Computed values

free-standing GeO2 in the rutile structure (P42/mnm, (110) slab, thickness = 6 cation layers), (2×1) surface supercell, unpassivated, 2 Al_Ge + 1 V_O per 36 Å², dopants in the central layers / one-shot HSE06 on r2SCAN+rVV10 orbitals and geometries (remark: not checked against measurements) / solution energy (taking up corundum and giving off rutile GeO2) 0.696 eV per Al
H* on Ir(211) with 5.5 pre-adsorbed O* per nm², 1.09 nm² of surface per periodic cell / optB88-vdW//rev-vdW-DF2 (remark: the same calculation in rev-vdW-DF2 missed its lab check on clean surfaces) / ΔEf (vs. H2(g)) -0.39 eV / adsorption energy difference from the bare surface (positive if weaker) 0.33 eV
a Si vacancy near the interface of SiO2 on Si0.75Ge0.25(110) strained to Si, 2.9 Å into the Si0.75Ge0.25 from interface 1, at a site bonded to 2 Ge + 2 Si / HSE06 (remark: one site in one model; its rebonding leaves an atom further out short of a bond) / M_tot (spin) for charge state +1 1 μB / smallest Ge-Ge interatomic distance across the vacant site (charge state +1) 3.83 angstrom / highest Hirshfeld atomic spin density, on Ge, q = +1 0.45 μB
non-crystalline In-Zn oxide of metal composition In:Zn = 5:1, O atom (bonded to 4 In; 2.91 Å from the defect) at an O vacancy holding two H (charge +2; as one H on metal and a hydroxyl; the missing O was bonded to 3 In; nearest metals In at 2.0 Å, In at 2.3 Å, In at 2.7 Å, Zn at 2.8 Å and In at 3.5 Å) / r2SCAN (remark: not checked against measurements; a learned potential made the glass; without the cell's charged background, about 0.2 eV higher per unit of positive charge; with the core hole its sign may differ) / initial-state O 1s core-level shift (CLS) from the mean O binding energy in the defect-free film 0.56 eV / initial-state O 1s core-level binding energy shift relative to the same atom in the defect-free structure 0.08 eV
tin(IV) oxide (SnO2) (P42/mnm), rutile-type, pulled along [110] with all other stress components at zero / PBEsol (remark: the same calculation in r2SCAN missed its lab check; in r2SCAN an instability sets in before the peak) / ideal tensile strength σ_ideal at the first Cauchy stress maximum 24.2 GPa
surface-hydroxylated m-HfO2(001) (7.6 OH_br/nm²), Cl atom (bonded to B; accepting an H bond from O; one of 2 alike) of intact adsorbed BCl3, adsorbate coverage of 0.95 per nm² / PBEsol ΔSCF on r2SCAN+rVV10 geometries (remark: not checked against measurements) / chemical shift ΔEb of the chlorine 2p3/2 binding energy relative to chlorine bonded to boron in BCl3 vapour -2.55 eV
Ge(100)-(2×1), with one I on each dimer atom, etch step (*Ge)2(*GeI)GeI + HCl(g) → (*Ge)2GeICl + *GeHI (HCl breaking the Ge-Ge dimer bond), 1.28 nm² cell / r2SCAN+rVV10 / length of the new germanium–chlorine bond in the reaction product 2.21 angstrom / length of the new germanium–hydrogen bond in the reaction product 1.58 angstrom
diamond cubic elemental silicon (Fd-3m), interstitial F paired with Pt at a substitutional site, net spin moment: 0 μB for charge +1, 1 μB for charge 0, metastable defect configuration for charge +1 / HISS (remark: such barriers missed their lab check, and real ones can be far lower) / non-radiative electron-capture barrier by Marcus theory, starting from charge state +1 0.62 eV / activation barrier for capture of a hole at charge 0, Marcus model 0.63 eV
AlI3 adsorbed on (111)-oriented, Al/Sc-terminated Al3Sc after prior adsorption of 7.7 Br atoms per nm², 1.16 nm² of surface per periodic cell / rev-vdW-DF2 / net atoms-in-molecules (AIM) charge of the adsorbate 0.05 e / ΔWF on adsorption 0.77 eV / top harmonic vibrational frequency of the adsorbed species 378 1/cm
Sn–N bond scission by HF(aq) in the SnF3-NHSn(OH)3 cluster model of an oxidized Sn nitride surface, 3 additional explicit water molecules, 1 M etchant, pathway in which the metal first binds the incoming group / ωB97M-V/C-PCM//B3LYP-D4 (remark: this method missed its lab check; no saddle was found, so a constrained structure stands in for it; includes the metal's uptake of water; the metal may hold too few waters; forms with a further bridge, which can be much lower, were left out) / Gibbs free energy of TS2 (Sn–N bond cleavage) relative to the separated reactants at 25 °C -114.3 kJ mol⁻¹
B4 zinc monoxide, Pd incorporated on the Zn sublattice, 1 × 10^20 defects per cm^3, each with charge +1 and 3 unpaired electrons, no scattering by free carriers, mean over crystal directions / HSE06 (partly with r2SCAN force constants) + T-matrix and Boltzmann transport (remark: the same calculation in r2SCAN missed its lab check on dopants that give free carriers; the defect's scattering is probably a little low; leaves out scattering by the defect's spin or reorientation) / κ_lat at 300 K with boundary scattering (L = 20 nm) 9.35 W/mK / κ_lat at 300 K with boundary scattering (L = 100 nm) 17.1 W/mK / κ_lat at 300 K with boundary scattering (L = 1000 nm) 27.7 W/mK
SnF4 surface with (001) orientation, reaction Sn(CH3COO)* + F* + CH3COOH(g) → Sn(CH3COO)2* + HF(g) at a top Sn atom (originally bonded to 6 F), simulation cell with a 1.65 nm² cross-section parallel to the surface / HSE06-D3(BJ)//r2SCAN+rVV10 (remark: not checked against measurements) / ligand-uptake reaction energy 0.15 eV
a-InGaZnO (In:Ga:Zn = 3:1:1), O atom (neighbours Zn at 2.02 Å (which has 5 O), In at 2.18 Å (6 O), In at 2.25 Å (6 O), In at 2.25 Å (6 O)), defect-free, melt-quenched sample 7 / r2SCAN ΔSCF (remark: not checked against measurements; a learned potential made the glass) / ΔBE(O 1s) relative to the O mean in the defect-free film -0.29 eV
fluorinated anatase TiO2(101), with 5.2 terminal F and 5.2 bridging F per nm², N atom (bonded to 2 C, and to Ti of the surface) of intact adsorbed pyridine, coverage 0.86 per nm² / HSE06 ΔSCF on r2SCAN+rVV10 geometries (remark: its lab check passed, but had no case like this) / N 1s binding energy (referenced to the vacuum level of the adsorbate-free surface, calibrated to one measured line) 406.22 eV
polar Pca2₁ phase of Hf0.5Zr0.5O2 with 6.25 cat.% Sc and 3.12 cat.% W, fully relaxed, single Zr15Hf14Sc2WO64 SQS / HSE06 on r2SCAN+rVV10 geometries (remark: not checked against measurements) / theoretical energy band gap (counting any defect levels) 3.99 eV
(101) surface of α-cristobalite SiO2 with 4.9 Q³ silanols/nm², band of the torsion of OH bonded to Hf (one mode per cell) at the reacting site before the step Hf-O-H* + InMe3 → Hf-O-InMe2* + CH4 (earlier: HfCl4 binds at O-H and loses Cl as HCl, then H2O replaces the grafted group's Cl with OH, releasing HCl (three times)), cell covering 1.6 square nanometres / PBEsol (remark: such values missed their lab check in r2SCAN+rVV10; less sure, as it couples to atoms that were held) / wave number (harmonic) 419 1/cm
a 2-atom Au cluster on β-Si3N4(10-10) with 4.5 NH2 and 4.5 NH per nm², lowest flat-lying form / r2SCAN+rVV10 (remark: may include a change of the surface itself) / min. d(Au–Au), intracluster 2.54 angstrom / closest contact with a surface N atom 2.25 angstrom / sum of the Bader charges of the cluster atoms -0.29 e / ms of the cluster (Hirshfeld, net) 0.0 μB / adhesion energy of the cluster to the support, without cluster relaxation energy (positive = attractive) 2.92 eV
the aqueous conversion of [Sn(C2H7O7P2)(H2O)4]⁺ (roughly square pyramidal, singlet, ligand bound by 1 phosphoryl O, protonated at alcohol O and phosphoryl O ×3) to [Sn(C2H7O7P2)(H2O)2]⁺ (seesaw, singlet, ligand bound by 2 phosphoryl O, protonated at alcohol O and phosphoryl O ×3), balanced by liquid water; ligand, in any protonation state: 1-hydroxyethane-1,1-diphosphonate / PBE0-D3(BJ)/SMD//B3LYP-D4 with no outer waters (remark: not checked against measurements) / standard Gibbs free energy change at 25 °C -8.8 kJ mol⁻¹
single Zn atom adsorbed on clean AlN(10-10) / transition-state theory on HSE06//r2SCAN+rVV10 with r2SCAN+rVV10's prefactor (remark: the same calculation in r2SCAN+rVV10 missed its lab check on barriers) / single-path hopping rate in the second most favorable direction at 25 °C 89 s⁻¹ / single-path hopping rate in the second most favorable direction at 100 °C 18000 s⁻¹ / single-path hopping rate in the second most favorable direction at 250 °C 7.5e+06 s⁻¹ / single-path hopping rate in the second most favorable direction at 400 °C 2.1e+08 s⁻¹
P21/c Hf0.75Zr0.25O2 with 3.12% of the cations replaced by Mg, charge-balanced by O vacancies at 1.56% site concentration, fully relaxed, single Hf23Zr8MgO63 SQS / r2SCAN+rVV10 / mean Born dynamical charge of Mg 2.27 e / mean Born dynamical charge of Hf 5.13 e / mean Born dynamical charge of Zr 5.16 e / mean Born dynamical charge of O -2.56 e
hexagonal La2O3 (P-3m1), Ni on La's site, net spin 3 μB at charge 0 and 2 μB at charge -1 / r2SCAN (remark: such values missed their lab check) / reorganisation energy λ for q = 0, starting at the q = -1 equilibrium geometry 1.06 eV / dimensionless Huang–Rhys coupling constant S for the defect relaxing in charge state 0 from its charge -1 geometry 24 / effective phonon energy ħΩ in charge state 0, along the 0/-1 configuration coordinate 39 meV / reorganisation energy λ for q = -1, starting at the q = 0 equilibrium geometry 1.14 eV / dimensionless Huang–Rhys coupling constant S for the defect relaxing in charge state -1 from its charge 0 geometry 28 / effective phonon energy ħΩ in charge state -1, along the 0/-1 configuration coordinate 36 meV
ruthenium monosilicide (RuSi) (Pm-3m), one Br atom captured by the Si monovacancy / r2SCAN (remark: not checked against measurements; the small cell strains the interstitial, raising its energy) / base-10 logarithm of the number of vacancies per host atom needed to bind half of the bromine atoms at 100 °C -78.2 / base-10 logarithm of the number of vacancies per host atom needed to bind half of the bromine atoms at 400 °C -43.2 / base-10 logarithm of the number of vacancies per host atom needed to bind half of the bromine atoms at 800 °C -26.8
adsorbate-free InP(111)A in its (2×2) phase, reaction AsH2C(CH3)3(g) → AsHC(CH3)3* + H* (dissociative adsorption; AsHC(CH3)3 goes to the In atom and H to the P atom) at two bonded surface atoms (bare In and bare P), cell cross-section 1.80 nm² parallel to the surface / rev-vdW-DF2//r2SCAN+rVV10 (remark: r2SCAN+rVV10 missed its lab check on barriers) / energy barrier measured from the adsorbed state 0.89 eV / transition state energy with respect to the isolated reactants 0.30 eV / barrier for the reverse reaction 1.09 eV
zircon-type hafnium(IV) silicate, Hf vacancy paired with Ti incorporated on the Hf sublattice, spin-1/2 center with charge -1 and roughly C1 symmetry / PBEsol on HSE06 geometries (remark: this charge is never the stable one) / N↑ − N↓ summed over all Hf atoms -0.01 electrons / N↑ − N↓ summed over all O atoms 1.01 electrons / N↑ − N↓ summed over all Si atoms -0.01 electrons / N↑ − N↓ summed over all Ti atoms 0.00 electrons